Relaxed structures from a DFT study of these cases:
- C on Ga's site with added H near the interface of Si3N4 on the polar faces of GaN
- C on Ga's site near the interface of Si3N4 on the polar faces of GaN

They can include metastable forms and reference structures, such as a clean host or a free molecule. Learned potentials proposed many of the starting structures, and made any amorphous part.

A periodic cell (CGa74H22N146Si50), relaxed in r2SCAN:
293
Lattice="11.4786 0 0 -0.4415 11.4701 0 -0.2932 -0.2245 23.9293" pbc="T T T"
H 7.225 10.293 0.022
N 10.152 1.236 0.444
N 0.027 6.634 0.552
N 9.178 4.412 0.689
N 1.674 0.429 0.842
N 6.982 1.971 0.791
N 3.831 2.714 0.842
N 0.755 3.569 0.841
N 6.128 4.985 0.768
N 2.154 8.857 0.842
N 10.528 9.638 0.789
N 4.289 11.09 0.78
N 3.048 5.779 0.878
N 8.301 7.361 0.93
N 5.255 8.081 0.899
N 7.404 10.404 1.01
Ga 8.727 2.506 1.243
Ga 9.219 10.976 1.311
Ga 6.515 0.278 1.437
Ga 0.395 1.68 1.359
Ga 5.682 3.176 1.408
Ga 10.945 4.88 1.423
Ga 4.746 6.262 1.417
Ga 1.774 7.03 1.379
Ga 10.129 7.844 1.357
Ga 0.828 10.183 1.395
Ga 3.359 0.901 1.455
Ga 2.576 4.084 1.468
Ga 7.84 5.568 1.465
Ga 3.905 9.339 1.495
Ga 6.991 8.613 1.562
N 0.349 1.741 3.338
N 8.78 2.519 3.257
N 10.962 4.842 3.345
N 10.101 7.856 3.324
N 9.2 10.946 3.292
N 6.508 0.204 3.387
N 3.45 0.945 3.409
N 5.639 3.266 3.369
N 2.563 3.999 3.41
N 7.869 5.564 3.388
N 4.809 6.314 3.388
N 1.683 7.088 3.37
N 3.891 9.36 3.416
N 0.794 10.118 3.374
N 6.994 8.608 3.467
Ga 6.998 2 3.95
Ga 1.662 0.44 4
Ga 10.073 1.251 3.976
Ga 3.89 2.728 4.032
Ga 0.794 3.51 3.995
Ga 9.203 4.277 3.978
Ga 6.099 5.031 4.025
Ga 3.02 5.8 3.983
Ga -0.063 6.609 4.035
Ga 8.355 7.345 4.034
Ga 2.104 8.862 4.038
Ga 10.504 9.662 3.989
Ga 7.429 10.435 3.99
Ga 4.324 11.156 4.05
Ga 5.217 8.082 4.056
N 10.069 1.262 5.923
N 6.987 1.993 5.918
N 9.21 4.297 5.924
N 3.026 5.786 5.947
N 7.398 10.422 5.925
N 1.653 0.417 5.99
N 3.888 2.72 5.986
N 0.802 3.509 5.951
N 6.125 5.033 5.97
N -0.074 6.597 5.995
N 8.371 7.369 5.992
N 5.213 8.089 5.99
N 2.102 8.87 5.998
N 10.474 9.685 5.96
N 4.306 11.151 5.989
Ga 6.516 0.221 6.584
Ga 3.412 0.941 6.632
Ga 0.355 1.726 6.602
Ga 8.736 2.52 6.571
Ga 5.66 3.242 6.596
Ga 2.57 4.006 6.601
Ga 10.973 4.786 6.592
Ga 7.894 5.573 6.574
Ga 4.787 6.291 6.599
Ga 1.725 7.062 6.601
Ga 10.132 7.927 6.648
Ga 6.994 8.635 6.555
Ga 3.881 9.366 6.613
Ga 9.134 10.973 6.613
Ga 0.747 10.111 6.657
N 6.412 0.237 8.537
N 8.7 2.611 8.514
N 5.644 3.242 8.548
N 11.005 4.778 8.544
N 7.928 5.65 8.511
N 4.815 6.271 8.544
N 1.785 7.013 8.536
N 7.003 8.636 8.495
N 8.913 11.175 8.477
N 3.341 0.896 8.59
N 0.365 1.701 8.569
N 2.579 3.975 8.558
N 3.888 9.332 8.553
N 10.341 8.035 8.677
N 0.679 9.903 8.713
H 10.102 10.081 8.913
Ga 10.023 1.331 9.104
Ga 9.208 4.348 9.15
Ga 8.399 7.449 9.129
Ga 5.251 8.062 9.136
Ga 7.315 10.444 9.099
Ga 6.977 1.983 9.179
Ga 3.877 2.694 9.217
Ga 0.839 3.475 9.243
Ga 6.164 5.021 9.157
Ga 3.064 5.735 9.206
Ga 0.038 6.544 9.164
Ga 2.179 8.757 9.248
Ga 4.255 11.125 9.2
Ga 1.594 0.35 9.292
C 10.847 9.379 9.264
N 10.714 9.514 10.853
N 8.381 7.351 11.026
N 10.1 1.222 11.065
N 9.225 4.296 11.072
N 6.176 4.953 11.107
N 3.054 5.738 11.147
N 0.012 6.538 11.071
N 5.286 8.012 11.069
N 7.428 10.357 11.086
N 4.303 11.06 11.133
N 7.016 1.932 11.151
N 3.91 2.698 11.168
N 0.854 3.463 11.241
N 2.223 8.747 11.19
Ga 9.259 10.851 11.188
N 1.703 0.353 11.255
Ga 6.518 0.14 11.749
Ga 8.791 2.503 11.733
Ga 10.991 4.795 11.68
Ga 7.902 5.593 11.718
Ga 4.837 6.22 11.707
Ga 10.153 7.805 11.654
Ga 7.033 8.566 11.692
Ga 5.682 3.183 11.769
Ga 1.734 6.974 11.842
Ga 3.989 9.248 11.768
Ga 3.488 0.912 11.875
Ga 0.357 1.655 11.859
Ga 2.63 3.995 11.929
Ga 1.008 10.022 11.946
H 3.636 1.068 13.446
H 0.197 1.493 13.39
N 6.097 0.023 13.573
N 8.95 2.945 13.574
N 10.811 5.198 13.595
N 8.12 5.796 13.627
N 5.034 6.093 13.603
N 10.04 7.851 13.562
N 6.999 8.28 13.577
N 1.434 7.103 13.746
N 4.084 8.675 13.749
N 2.957 4.268 13.798
N 5.57 3.131 13.853
N 1.556 9.789 13.938
N 8.971 0.065 14.044
H -0.001 4.543 14.04
H 6.545 3.37 14.075
Si 9.162 4.572 14.09
Si 8.435 7.448 14.121
H 4.292 9.612 14.133
Si -0.198 6.843 14.249
Si 5.522 7.6 14.196
Si 4.564 4.642 14.355
H 9.311 10.978 14.408
H 0.45 2.651 14.461
Si 2.402 8.325 14.481
Si 5.607 1.345 14.613
Si 6.959 11.209 14.662
Si 8.827 1.704 14.756
N 0.557 3.396 15.154
Si 0.897 10.592 15.238
N 7.219 1.42 15.334
Si 2.181 3.898 15.268
N 1.521 0.8 15.5
N 10.684 10.631 15.683
N 9.216 4.338 15.757
N 8.497 7.891 15.831
N 4.643 0.449 15.919
N 3.373 2.73 15.851
N 5.717 7.638 15.908
N 6.565 10.172 15.936
N 10.1 1.847 15.95
N -0.378 6.803 16.001
N 4.713 4.824 16.087
Si 10.623 3.462 16.184
N 2.823 8.035 16.166
Si -0.107 0.793 16.282
Si 3.014 1.169 16.286
H 9.063 5.132 16.365
N 1.958 5.255 16.39
Si 7.054 8.597 16.435
Si 9.816 7.596 16.89
Si 4.393 7.919 16.901
N 1.311 10.022 16.884
Si 5.263 10.857 16.929
Si 4.539 3.334 16.988
H 6.418 2.057 17.066
Si 0.507 5.758 17.147
Si 3.451 5.39 17.2
Si -0.34 10.191 17.299
N 4.258 9.562 17.545
N 11.085 4.22 17.618
Si 2.523 9.158 17.604
N 5.694 2.356 17.73
H 6.814 6.04 17.835
N 2.581 1.355 17.932
N 10.322 8.913 17.944
N -0.13 0.304 18.01
N 9.4 6.44 18.077
N 4.071 6.691 18.1
N 6.857 0.115 18.18
N 3.493 4.001 18.199
N 7.104 8.761 18.152
H 2.025 0.619 18.342
H 8.773 2.134 18.616
N 0.611 6.748 18.586
Si 7.932 5.989 18.79
Si 2.667 2.732 18.94
Si 7.378 10.357 18.882
N 9.654 2.203 19.12
Si 10.07 3.886 19.055
Si 5.922 1.271 19.155
N 8.361 4.425 19.335
N 2.108 8.848 19.338
Si 10.371 0.68 19.418
Si 10.569 6.514 19.365
N 8.984 10.669 19.506
Si 10.117 9.295 19.644
Si 6.508 8.121 19.717
Si 4.28 6.273 19.826
Si 1.607 7.267 19.944
N 4.978 -0.065 19.955
N 1.293 3.028 19.97
N 3.806 2.304 20.13
N 10.929 4.982 20.079
N 5.429 4.899 20.171
N 7.503 6.856 20.246
N 2.567 5.859 20.276
N 9.902 7.769 20.316
N 4.899 7.919 20.272
N 6.642 9.75 20.318
N 6.401 2.472 20.375
Si 7.118 4.037 20.436
N 2.142 0.318 20.514
Si 1.124 4.655 20.617
N -0.025 9.886 20.605
Si 1.719 10.063 20.586
Si 3.776 0.742 20.797
Si 4.897 3.365 20.76
Si 4.783 9.734 20.803
N 10.988 0.935 21.139
Si 1.129 1.597 21.059
H -0.386 10.696 21.124
Si 8.697 7.371 21.47
H 0.166 8.233 21.526
N 0.706 7.368 21.568
N 3.138 9.872 21.678
Si 7.261 10.092 21.918
N 8.361 0.284 22.147
N 7.363 4.304 22.177
N 0.773 4.83 22.328
N 8.207 8.744 22.323
N 4.517 3.636 22.42
N 9.547 6.028 22.367
N 5.53 10.145 22.407
H 7.559 0.824 22.493
N 4.076 0.937 22.476
Si 9.8 1.259 22.498
N 1.672 2.3 22.544
N 10.118 3.036 22.523
H 5.494 6.122 22.568
Si -0.163 6.24 22.653
Si 8.967 4.4 22.84
Si 5.786 4.724 22.945
Si 3.426 2.404 23.048
Si 0.377 3.353 23.047
Si 4.047 10.823 22.958
H 1.913 8.628 23.748
H 10.167 9.393 23.696
H 7.959 7.292 23.848
H 5.001 7.911 23.808

A periodic cell (CGa74H22N146Si50, charge +2), relaxed in r2SCAN:
293
Lattice="11.4786 0 0 -0.4415 11.4701 0 -0.2932 -0.2245 23.9293" pbc="T T T"
H 7.242 10.29 0.027
N 10.161 1.23 0.447
N 0.032 6.627 0.547
N 9.188 4.401 0.695
N 6.999 1.964 0.816
N 3.842 2.715 0.841
N 0.761 3.566 0.843
N 6.135 4.979 0.768
N 2.169 8.852 0.827
N 10.539 9.633 0.784
N 4.308 11.091 0.78
N 1.686 0.438 0.858
N 3.054 5.773 0.879
N 8.306 7.35 0.934
N 5.27 8.073 0.893
N 7.419 10.397 1.016
Ga 8.745 2.495 1.248
Ga 10.136 7.834 1.339
Ga 9.231 10.972 1.305
Ga 6.532 0.268 1.444
Ga 3.381 0.902 1.443
Ga 0.397 1.682 1.356
Ga 5.693 3.171 1.403
Ga 10.953 4.877 1.425
Ga 4.753 6.257 1.405
Ga 1.779 7.025 1.361
Ga 0.845 10.181 1.368
Ga 2.581 4.079 1.463
Ga 7.848 5.555 1.462
Ga 3.922 9.335 1.474
Ga 7.002 8.608 1.559
N 0.345 1.741 3.347
N 8.802 2.493 3.285
N 10.102 7.845 3.315
N 9.22 10.93 3.3
N 6.539 0.188 3.408
N 3.483 0.948 3.398
N 5.655 3.256 3.371
N 2.563 3.994 3.413
N 10.965 4.838 3.358
N 7.877 5.544 3.392
N 4.809 6.308 3.384
N 1.68 7.082 3.359
N 3.915 9.36 3.398
N 0.823 10.122 3.354
N 7.003 8.603 3.473
Ga 7.013 1.992 3.945
Ga 10.539 9.645 3.939
Ga 1.689 0.459 3.951
Ga 10.089 1.219 3.997
Ga 3.902 2.733 4.017
Ga 0.796 3.509 3.996
Ga 9.21 4.256 3.981
Ga 6.098 5.024 4.009
Ga 3.017 5.8 3.968
Ga -0.064 6.61 4.028
Ga 8.353 7.329 4.013
Ga 5.223 8.073 4.039
Ga 2.132 8.854 3.989
Ga 7.458 10.418 3.998
Ga 4.344 11.152 4.038
N 1.7 0.477 5.934
N 7.009 1.979 5.93
N 9.212 4.253 5.946
N 2.999 5.801 5.948
N 2.148 8.865 5.942
N 10.564 9.653 5.917
N 10.088 1.173 6.001
N 3.9 2.748 5.977
N 0.788 3.511 5.967
N 6.11 5.028 5.959
N -0.1 6.614 6.016
N 8.347 7.341 5.981
N 5.214 8.078 5.98
N 7.461 10.394 5.976
N 4.344 11.154 5.993
Ga 7.879 5.533 6.543
Ga 0.857 10.164 6.53
Ga 6.559 0.204 6.57
Ga 3.455 0.971 6.6
Ga 0.379 1.723 6.608
Ga 8.762 2.465 6.584
Ga 5.674 3.238 6.576
Ga 2.564 4.018 6.588
Ga 10.964 4.797 6.592
Ga 4.767 6.282 6.58
Ga 1.707 7.094 6.579
Ga 10.078 7.94 6.599
Ga 6.978 8.603 6.553
Ga 3.902 9.365 6.588
Ga 9.231 10.842 6.596
N 6.544 0.187 8.543
N 8.783 2.414 8.55
N 5.672 3.221 8.535
N 7.876 5.53 8.487
N 4.755 6.256 8.537
N 1.689 7.115 8.537
N 6.936 8.585 8.503
N 3.906 9.352 8.54
N 0.993 10.196 8.495
N 3.457 0.979 8.571
N 0.373 1.704 8.601
N 2.548 4.008 8.556
N 10.963 4.848 8.553
N 9.99 8.215 8.653
N 9.269 10.605 8.658
H 0.085 9.918 8.84
Ga 9.2 4.262 9.127
Ga 8.218 7.306 9.126
Ga 5.19 8.04 9.123
Ga 10.112 1.139 9.212
Ga 6.99 1.964 9.188
Ga 3.896 2.76 9.202
Ga 0.806 3.521 9.243
Ga 6.105 4.994 9.153
Ga 2.98 5.785 9.195
Ga -0.067 6.665 9.157
Ga 2.179 8.855 9.217
Ga 7.314 10.334 9.189
Ga 4.306 11.139 9.165
Ga 1.73 0.47 9.268
C 9.82 9.474 9.362
N 10.038 9.55 10.676
N 9.184 4.315 11.045
N -0.068 6.622 11.05
N 8.266 7.298 11.018
N 10.044 1.2 11.132
N 6.111 4.952 11.105
N 2.973 5.793 11.141
N 5.226 7.999 11.057
N 7.298 10.365 11.136
N 4.228 11.084 11.109
N 6.976 1.944 11.155
N 3.878 2.76 11.159
N 0.804 3.498 11.242
N 2.159 8.825 11.183
N 1.677 0.403 11.257
Ga 10.027 7.823 11.628
Ga 6.41 0.166 11.733
Ga 8.754 2.551 11.699
Ga 10.943 4.846 11.657
Ga 7.832 5.569 11.733
Ga 4.771 6.217 11.713
Ga 6.961 8.539 11.7
Ga 5.65 3.199 11.786
Ga 1.664 7.044 11.829
Ga 3.988 9.252 11.758
Ga 8.982 10.995 11.759
Ga 3.486 1.004 11.864
Ga 0.318 1.694 11.879
Ga 2.582 4.045 11.936
Ga 1.346 10.211 12.173
H 3.585 1.067 13.431
H 0.2 1.474 13.405
N 8.964 2.952 13.537
N 10.006 7.881 13.533
N 6.081 0.011 13.563
N 10.798 5.225 13.575
N 8.105 5.791 13.628
N 5.026 6.085 13.598
N 6.983 8.284 13.58
N 1.405 7.153 13.733
N 4.084 8.662 13.742
N 2.954 4.276 13.794
N 9.025 -0.04 13.875
N 5.582 3.115 13.875
H -0.004 4.572 14.013
N 1.657 9.83 14.013
H 6.555 3.377 14.079
Si 9.162 4.578 14.085
Si 8.416 7.447 14.124
H 4.29 9.595 14.136
Si -0.222 6.872 14.24
Si 5.515 7.586 14.205
H 0.456 2.662 14.445
Si 4.558 4.638 14.368
H 9.33 10.932 14.413
Si 2.431 8.299 14.512
Si 5.648 1.339 14.631
Si 6.965 11.153 14.604
Si 8.865 1.704 14.693
N 0.553 3.412 15.13
N 7.301 1.356 15.274
Si 2.178 3.907 15.27
Si 0.925 10.606 15.292
N 1.54 0.81 15.506
N 9.209 4.316 15.743
N 10.697 10.631 15.67
N 3.38 2.744 15.844
N 8.494 7.884 15.824
N 4.677 0.469 15.915
N 10.121 1.825 15.883
N 5.716 7.637 15.907
N 6.595 10.166 15.917
N -0.389 6.809 15.985
N 4.715 4.837 16.089
Si 10.624 3.454 16.169
N 2.829 8.024 16.179
Si -0.091 0.794 16.285
Si 3.037 1.186 16.288
H 9.042 5.098 16.365
N 1.957 5.262 16.385
Si 7.057 8.587 16.441
Si 9.81 7.591 16.893
Si 4.403 7.916 16.916
N 1.308 10.012 16.905
Si 5.289 10.861 16.931
Si 4.547 3.347 16.991
H 6.458 2.09 17.093
Si 0.502 5.758 17.14
Si 3.446 5.395 17.207
Si -0.352 10.188 17.306
N 4.264 9.569 17.526
N 11.083 4.21 17.602
Si 2.532 9.157 17.624
N 5.707 2.37 17.727
H 6.818 6.036 17.832
N 2.6 1.353 17.928
N 10.306 8.912 17.939
N -0.135 0.309 17.998
N 9.403 6.43 18.072
N 4.076 6.692 18.107
N 7.101 8.763 18.148
N 6.862 0.118 18.172
N 3.494 4.002 18.196
H 2.07 0.605 18.349
N 0.611 6.753 18.573
H 8.732 2.139 18.699
Si 7.934 5.983 18.791
Si 2.679 2.729 18.943
Si 7.383 10.358 18.884
Si 10.072 3.883 19.049
N 9.661 2.202 19.107
Si 5.917 1.272 19.161
N 8.367 4.42 19.335
N 2.121 8.842 19.342
Si 10.372 0.681 19.42
Si 10.574 6.509 19.363
N 8.99 10.669 19.501
Si 10.116 9.291 19.649
Si 6.513 8.118 19.721
Si 4.287 6.268 19.835
Si 1.611 7.261 19.942
N 4.986 -0.076 19.952
N 1.309 3.021 19.971
N 3.835 2.29 20.111
N 10.942 4.976 20.067
N 5.437 4.894 20.171
N 7.508 6.852 20.244
N 2.571 5.854 20.27
N 9.905 7.762 20.313
N 4.905 7.917 20.274
N 6.651 9.747 20.317
N 6.417 2.466 20.376
Si 7.127 4.034 20.441
N 2.151 0.315 20.508
Si 1.134 4.649 20.616
N -0.02 9.884 20.596
Si 1.727 10.059 20.591
Si 3.785 0.732 20.797
Si 4.909 3.36 20.761
Si 4.791 9.727 20.808
N 10.996 0.931 21.135
Si 1.137 1.592 21.059
H -0.38 10.697 21.112
Si 8.702 7.364 21.471
H 0.168 8.227 21.519
N 0.709 7.363 21.561
N 3.147 9.872 21.681
Si 7.27 10.088 21.918
N 8.371 0.279 22.145
N 7.37 4.299 22.18
N 0.78 4.825 22.325
N 8.215 8.739 22.324
N 4.523 3.634 22.417
N 9.553 6.02 22.366
N 5.541 10.141 22.407
H 7.565 0.824 22.474
N 4.085 0.937 22.474
Si 9.807 1.255 22.495
N 1.679 2.295 22.545
N 10.125 3.029 22.525
H 5.5 6.121 22.57
Si -0.158 6.232 22.646
Si 8.974 4.392 22.841
Si 5.793 4.722 22.944
Si 3.433 2.404 23.046
Si 0.384 3.348 23.046
Si 4.061 10.825 22.957
H 1.932 8.616 23.733
H 10.167 9.388 23.692
H 5.024 7.9 23.802
H 7.956 7.275 23.851

A periodic cell (CGa74H22N146Si50, charge +1, net moment 1 μB), relaxed in r2SCAN:
293
Lattice="11.4786 0 0 -0.4415 11.4701 0 -0.2932 -0.2245 23.9293" pbc="T T T"
H 7.226 10.28 0.021
N 10.157 1.234 0.439
N 0.032 6.629 0.547
N 9.183 4.409 0.688
N 1.682 0.428 0.842
N 6.988 1.968 0.795
N 3.837 2.71 0.842
N 0.76 3.565 0.839
N 6.133 4.981 0.769
N 2.166 8.851 0.833
N 10.535 9.633 0.782
N 4.295 11.088 0.779
N 3.057 5.772 0.879
N 8.305 7.354 0.928
N 5.264 8.076 0.899
N 7.409 10.398 1.007
Ga 8.734 2.502 1.236
Ga 0.401 1.676 1.349
Ga 10.135 7.835 1.341
Ga 9.224 10.973 1.295
Ga 6.521 0.273 1.43
Ga 5.688 3.172 1.405
Ga 10.95 4.874 1.418
Ga 4.754 6.258 1.413
Ga 1.782 7.024 1.365
Ga 0.84 10.178 1.377
Ga 3.368 0.898 1.452
Ga 2.581 4.078 1.464
Ga 7.846 5.562 1.463
Ga 3.916 9.335 1.489
Ga 7 8.608 1.559
N 0.357 1.731 3.336
N 8.788 2.51 3.259
N 10.97 4.828 3.345
N 10.11 7.841 3.313
N 9.209 10.94 3.283
N 6.52 0.197 3.388
N 3.46 0.937 3.411
N 5.649 3.258 3.371
N 2.57 3.99 3.411
N 7.879 5.556 3.391
N 4.82 6.309 3.389
N 1.695 7.079 3.361
N 3.908 9.354 3.414
N 0.812 10.111 3.362
N 7.008 8.602 3.469
Ga 7.007 1.993 3.946
Ga 10.518 9.649 3.943
Ga 1.671 0.433 3.988
Ga 10.083 1.244 3.964
Ga 3.899 2.721 4.027
Ga 0.804 3.498 3.991
Ga 9.21 4.266 3.974
Ga 6.108 5.024 4.02
Ga 3.031 5.792 3.973
Ga -0.049 6.596 4.017
Ga 8.365 7.337 4.028
Ga 2.121 8.851 4.017
Ga 7.439 10.429 3.979
Ga 4.337 11.151 4.046
Ga 5.232 8.074 4.053
N 10.077 1.241 5.927
N 7 1.983 5.923
N 9.218 4.277 5.929
N 3.04 5.775 5.944
N 10.495 9.666 5.914
N 7.423 10.419 5.93
N 1.662 0.406 5.992
N 3.898 2.711 5.985
N 0.81 3.487 5.954
N 6.136 5.025 5.969
N -0.056 6.578 5.983
N 8.386 7.362 5.998
N 5.238 8.084 5.994
N 2.124 8.854 5.983
N 4.328 11.146 5.993
Ga 9.172 10.942 6.536
Ga 6.537 0.212 6.587
Ga 3.425 0.933 6.622
Ga 0.36 1.709 6.614
Ga 8.749 2.502 6.575
Ga 5.669 3.234 6.588
Ga 2.579 3.995 6.594
Ga 10.983 4.768 6.577
Ga 7.904 5.561 6.566
Ga 4.8 6.284 6.592
Ga 1.741 7.049 6.585
Ga 10.158 7.913 6.601
Ga 7.013 8.635 6.566
Ga 3.9 9.358 6.597
Ga 0.763 10.089 6.603
N 8.733 2.526 8.531
N 5.653 3.233 8.544
N 11.007 4.751 8.532
N 7.941 5.622 8.506
N 4.825 6.27 8.54
N 1.786 7.014 8.528
N 7.038 8.647 8.516
N 3.915 9.333 8.54
N 9.059 11.037 8.481
N 6.497 0.208 8.553
N 3.366 0.883 8.584
N 0.36 1.668 8.593
N 2.579 3.967 8.554
N 10.368 8.083 8.625
N 0.641 9.89 8.648
H 9.733 10.382 8.855
Ga 9.214 4.307 9.14
Ga 8.393 7.42 9.133
Ga 5.274 8.057 9.137
Ga 10.044 1.272 9.215
Ga 6.977 1.983 9.192
Ga 3.882 2.691 9.216
Ga 0.847 3.454 9.25
Ga 6.165 5.014 9.157
Ga 3.073 5.727 9.201
Ga 0.057 6.492 9.161
Ga 2.234 8.74 9.244
Ga 7.373 10.429 9.21
Ga 4.294 11.122 9.19
Ga 1.617 0.348 9.298
C -0.37 9.126 9.347
N 10.974 9.26 10.651
N 8.373 7.372 11.021
N 10.037 1.24 11.142
N 9.211 4.327 11.059
N 6.17 4.965 11.105
N 3.053 5.739 11.139
N 0.01 6.503 11.057
N 5.295 8.021 11.066
N 4.269 11.069 11.124
N 1.681 0.352 11.244
N 6.986 1.957 11.155
N 3.896 2.703 11.165
N 0.847 3.449 11.242
N 2.248 8.745 11.176
N 7.406 10.415 11.163
Ga 10.145 7.797 11.637
Ga 6.451 0.171 11.743
Ga 8.753 2.567 11.723
Ga 10.986 4.779 11.683
Ga 7.89 5.615 11.719
Ga 4.832 6.232 11.706
Ga 7.033 8.598 11.701
Ga 5.658 3.203 11.774
Ga 1.729 6.973 11.829
Ga 3.998 9.252 11.77
Ga 3.461 0.922 11.873
Ga 0.329 1.648 11.87
Ga 2.619 3.999 11.931
Ga 1.016 10.026 11.933
Ga 9.062 11.049 12.026
H 3.601 1.072 13.442
H 0.214 1.488 13.406
N 10.045 7.853 13.541
N 6.08 0.065 13.576
N 8.914 2.974 13.571
N 10.804 5.197 13.593
N 8.114 5.816 13.624
N 5.03 6.107 13.6
N 6.999 8.298 13.579
N 1.432 7.106 13.73
N 4.083 8.688 13.743
N 2.951 4.279 13.795
N 5.561 3.147 13.857
N 1.545 9.791 13.919
N 8.967 0.071 14.022
H -0.012 4.541 14.044
H 6.538 3.39 14.069
Si 9.153 4.596 14.094
Si 8.438 7.467 14.117
H 4.281 9.622 14.138
Si -0.197 6.846 14.241
Si 5.521 7.612 14.196
Si 4.554 4.66 14.357
H 0.447 2.654 14.461
Si 2.397 8.329 14.472
H 9.28 11.024 14.532
Si 5.582 1.378 14.629
Si 6.92 11.232 14.669
Si 8.799 1.765 14.77
N 0.553 3.399 15.153
Si 0.877 10.597 15.217
N 7.214 1.431 15.344
Si 2.177 3.906 15.267
N 1.514 0.803 15.493
N 10.659 10.65 15.664
N 3.371 2.734 15.844
N 9.206 4.342 15.758
N 8.498 7.908 15.822
N 4.637 0.46 15.921
N 10.091 1.855 15.933
N 5.713 7.652 15.905
N 6.565 10.186 15.933
N -0.384 6.806 15.99
N 4.704 4.833 16.086
Si 10.619 3.471 16.184
N 2.818 8.042 16.154
Si -0.109 0.808 16.278
Si 3.005 1.175 16.285
H 9.046 5.125 16.379
N 1.952 5.263 16.384
Si 7.052 8.605 16.433
Si 9.813 7.601 16.886
Si 4.386 7.928 16.898
N 1.288 10.017 16.858
Si 5.255 10.867 16.939
Si 4.532 3.344 16.989
H 6.42 2.075 17.079
Si 0.502 5.765 17.143
Si 3.443 5.399 17.199
Si -0.359 10.199 17.284
N 4.243 9.572 17.534
N 11.082 4.226 17.616
Si 2.506 9.165 17.59
N 5.687 2.367 17.732
H 6.81 6.046 17.832
N 2.568 1.363 17.927
N 10.31 8.921 17.935
N -0.139 0.314 17.996
N 9.395 6.444 18.07
N 4.064 6.701 18.096
N 7.098 8.772 18.146
N 6.85 0.123 18.178
N 3.483 4.007 18.195
H 2.015 0.627 18.341
N 0.605 6.757 18.576
H 8.749 2.145 18.654
Si 7.928 5.994 18.787
Si 2.663 2.737 18.94
Si 7.375 10.366 18.881
N 9.653 2.21 19.116
Si 10.067 3.892 19.055
Si 5.912 1.279 19.159
N 8.358 4.431 19.334
N 2.1 8.857 19.326
Si 10.367 0.687 19.415
Si 10.565 6.519 19.36
N 8.982 10.677 19.499
Si 10.113 9.301 19.639
Si 6.505 8.127 19.713
Si 4.277 6.28 19.823
Si 1.603 7.274 19.936
N 4.975 -0.064 19.952
N 1.293 3.033 19.97
N 3.811 2.304 20.12
N 10.93 4.989 20.075
N 5.426 4.904 20.169
N 7.5 6.862 20.242
N 2.563 5.867 20.268
N 9.898 7.774 20.309
N 4.896 7.926 20.266
N 6.641 9.755 20.314
N 6.402 2.477 20.375
Si 7.116 4.044 20.436
N 2.14 0.323 20.508
Si 1.125 4.661 20.614
N -0.029 9.891 20.598
Si 1.716 10.068 20.579
Si 3.773 0.743 20.795
Si 4.896 3.37 20.759
Si 4.78 9.736 20.8
N 10.988 0.939 21.134
Si 1.128 1.601 21.057
H -0.39 10.701 21.118
Si 8.695 7.376 21.466
H 0.161 8.237 21.52
N 0.703 7.373 21.561
N 3.135 9.874 21.673
Si 7.26 10.096 21.915
N 8.361 0.288 22.142
N 7.364 4.309 22.176
N 0.775 4.833 22.325
N 8.207 8.749 22.321
N 4.516 3.637 22.419
N 9.547 6.033 22.365
N 5.528 10.146 22.404
H 7.557 0.833 22.477
N 4.075 0.938 22.473
Si 9.801 1.263 22.49
N 1.674 2.301 22.542
N 10.12 3.038 22.521
H 5.491 6.124 22.572
Si -0.163 6.242 22.645
Si 8.969 4.403 22.836
Si 5.787 4.725 22.945
Si 3.427 2.405 23.047
Si 0.38 3.355 23.043
Si 4.046 10.824 22.954
H 1.93 8.622 23.74
H 10.172 9.387 23.689
H 7.957 7.281 23.846
H 5.012 7.906 23.808
